Calculated properties

the reaction Me-amd* → CH3NC(CH3)NCH2* + H* on η2-CuAl(001) (Me-amd: N,N'-dimethylacetamidinate) was studied in non-spin-polarized r²SCAN+rVV10//rev-vdW-DF2 (remark: the same calculation in rev-vdW-DF2 missed its lab check; these minima needn't be the lowest), where its forward barrier height from the neighboring reactant-side minimum to the saddle point equals 1.768 eV and its reverse barrier from the local minimum just after the transition state equals 0.888 eV. Within non-spin-polarized r²SCAN+rVV10//rev-vdW-DF2, the reaction SiHBr3* → SiBr3* + H* on C54-TiSi2(131) (remark: the same calculation in rev-vdW-DF2 missed its lab check; these minima needn't be the lowest) is found to have a forward barrier height from the neighboring reactant-side minimum to the saddle point of 0.086 eV and a reverse barrier from the local minimum just after the transition state of 0.808 eV. the elementary step CH₂CCCCH₂* → CH₂CC* + CH₂C* on the (010) surface of ScSi was studied in non-spin-polarized r²SCAN+rVV10//rev-vdW-DF2 (remark: the same calculation in rev-vdW-DF2 missed its lab check; these minima needn't be the lowest), where its forward barrier height from the neighboring reactant-side minimum to the saddle point equals 1.167 eV and its reverse barrier from the local minimum just after the transition state equals 0.737 eV. the reaction CHNH* → CNH* + H* on Ni2Al3(10-11) was studied in non-spin-polarized r²SCAN+rVV10//rev-vdW-DF2 (remark: the same calculation in rev-vdW-DF2 missed its lab check; these minima needn't be the lowest), where its forward barrier height from the neighboring reactant-side minimum to the saddle point equals 2.148 eV and its reverse barrier from the local minimum just after the transition state equals 0.807 eV. the reaction Al(CH₂CHCH₂)Cl₂* → Al(CH₂CHCH₂)Cl* + Cl* on NiAl(100) was studied in non-spin-polarized r²SCAN+rVV10//rev-vdW-DF2 (remark: the same calculation in rev-vdW-DF2 missed its lab check; these minima needn't be the lowest), where its forward barrier height from the neighboring reactant-side minimum to the saddle point equals 0.035 eV and its reverse barrier from the local minimum just after the transition state equals 0.061 eV.